Calculated properties

W3Ti in Cmmm (on the lattice of W3Mo) was studied in DFT (PBEsol), where its ⟨dNN⟩ equals 2.723 angstrom and its average distance from the Ti site to its 8 nearest neighbors equals 2.732 angstrom.

InAlSb2 in P-4m2 (under uniaxial strain of +1.6% in the [001] direction) was studied in GW (G0W0 from LDA), where its calculated band gap Eg equals 0.98 eV.

A two-dimensional (2D) nanosheet of Bi2Al2As3Cl3 was studied in rVV10, where its calculated minimum direct energy gap equals 0.877 eV.

Within DFT (PBE), ScGa2BP4 in Pm (at 4 GPa) is found to have a calculated minimum direct energy gap of 0.873 eV.

Within SevenNet-l3i5+D3(BJ) (machine-learned potential), K4SbTaO6 in P3 (under uniaxial strain of -1.5% in the [0001] direction) (remark: without LO-TO splitting) is found to have a top zone-centre optical mode of 785 cm⁻¹.

Within r2SCAN+rVV10, Tl2PbSnI6 in P4/mmm is found to have a calculated band gap Eg of 0.65 eV.

HfTa3Si4 in Pmm2 was studied in DFT (PBE), where its maximum first-shell Hf–neighbour separation r_max equals 2.994 angstrom.

Within DFT (PBE), InGa2Al3N6 in Cm (-1.2% biaxial strain in the (010) plane) is found to have an electron effective mass m* of 0.22 m_e.

Within PBE+D3(BJ), Ge3Si3N8 in R3 (remark: doubtful) is found to have a hole conductivity effective mass (directional harmonic mean) of 1.528 m_e.

Within MS2, Sc5Al2Sb7 in C2/m is found to have an electronic density of states near the Fermi level (within about 0.4 eV) of 0.329 states/eV per atom.

wolframite-type magnesium tungstate in P2/c (-3% biaxial strain parallel to (010), zero out-of-plane strain) was studied in DFT (PBEsol), where its electron effective mass m* equals 1.84 m_e.

cinnabar-type cadmium telluride was studied in r2SCAN+D3(BJ), where its E − EWZ equals 77.65 meV atom⁻¹.